[PBEsol ΔSCF on r²SCAN+rVV10 geometries] hydroxylated β-Ga2O3(010) (5.8 terminal OH/nm², 5.8 bridging OH/nm²), surface Ga atom (bonded to 5 O, and to O of the adsorbate; 1.8 Å below the adsorbate-free surface's top heavy atom) beside reacted acetylacetone (enol) (split into C5H7O2 (on Ga) and H (on O)), coverage 0.73 per nm² (remark: its lab check passed, but had no case like this; other products may be lower): Ga 2p3/2 core-level shift with respect to the substrate line = -0.10 eV